Computed values

Formula & Space group & Case & Theory & Remark & Result \\
\hline
Ge₄H & - & 2D form, with Cl for the outermost H & PBEsol & - & average nearest-neighbor distance 2.334 Å; distance between the outermost atomic planes 14.87 Å; shortest interatomic distance between a substituted site and the remainder of the film 2.156 Å \\
HfTi₃S₂O₆ & C2/m & - & WC & - & heat of formation -2.7 eV per atom \\
ZrCl₃ & P6₃/mcm & neutral missing Zr atom (v_Zr), 24-atom cell, Cl-rich & PET-OMat-S (machine-learned potential) & doubtful: it includes the strain energy of another functional's geometry & formation energy E_f -6.8 eV \\
RuWO5 & Amm2 & - & PBEsol & - & cell length a 3.737 Å; b-axis length 3.899 Å; c-axis lattice parameter 12.30 Å \\
Ta₂AgAl₅ & P4/mmm & substitutional Cu impurity at the Ag site (Cu_Ag), 1 in 4 & r2SCAN & - & substitutional energy -1.0 eV \\
GeCSi10 & Cm & - & PBEsol & doubtful: the gap is so narrow that the bands may be inverted & hole effective mass mh* harmonically averaged over directions 0.237 m0 \\
Hf₄S₂Se₃Te₃ & P3m1 & - & r2SCAN+rVV10 & - & mean density of states in a window of roughly ±0.4 eV centred on EF 0.149 states/eV per atom \\
Ti₂SnGeO₈ & Immm & - & PBEsol & - & mean separation ⟨d⟩ between germanium and its 6 closest neighbors 1.922 Å \\